DFT results

At the DFT-PBEsol level, Sb substituting for As (site 1 of 2) in Sn4As3 (R-3m) (1 in 12) shows a density of states within about 0.4 eV of the Fermi level of 0.353 states/eV per atom.
According to DFT-PBEsol, CdGe$_{3}$S$_{4}$ (R3m) (remark: doubtful) has a density of states within about 0.4 eV of the Fermi level of 0.059 states/eV per atom.